Calculated properties

1. AlHfNTi₂ (space group Cmcm), neutral V(Hf) center, 30-atom simulation cell, with respect to the elemental phases: r²SCAN+SOC (remark: doubtful: it includes the strain energy of another functional's geometry) defect formation energy 3.9 eV
2. Al₃Pd₂Sc₃Si (space group P6̄2m), (101̄0) face, thickness t = 12.2 Å: r2SCAN work function 3.5 eV
3. In2Ga3P4As (space group Imm2): PBEsol energy of formation -0.3 eV/atom
4. O₄Rb₃Tc (space group I4̄2m): PBEsol volume 21 Å³/atom
5. P₃SbSn₂Zn₂ (space group P1): SevenNet-0 (machine-learned potential) volume 25 Å³/atom
6. Nb2Te (space group C2/m), I substituting for Te (site 2 of 2), 1 in 12: PBEsol density of states within about 0.4 eV of the Fermi level 0.630 states/eV per atom
7. Mg2Si2PAs3 (space group P1): PET-OMAD-S (machine-learned potential) volume 23 Å³/atom
8. Ba₄InO (space group I4₁/a), (0 0 1) face, thickness t = 4.5 Å: r2SCAN work function 2.1 eV
9. Cd4SSe2Te (space group Amm2): PET-OMAD-S (machine-learned potential) volume 29 Å³/atom
10. GeS₂ (space group P4₂/nmc), Pb(Ge) center, site fraction 1/18: LDA calculated widest gap near the Fermi level 0.763 eV, calculated gap between filled and empty levels 0.763 eV; vs experiment: undoped GeS2 (amorphous): optical gap = 3.07 eV
11. Ga₂HfTi₃ (space group Pmc2₁), (0 1 0) face, thickness t = 8.3 Å: HSE06 density of states within about 0.2 eV of the Fermi level 0.929 states/eV per atom
12. Au3Ag2In4 (space group P3m1), (11-20) surface, 9.0 Å film: r²SCAN+D3(BJ) (remark: doubtful) density of states within about 0.2 eV of the Fermi level 0.418 states/eV per atom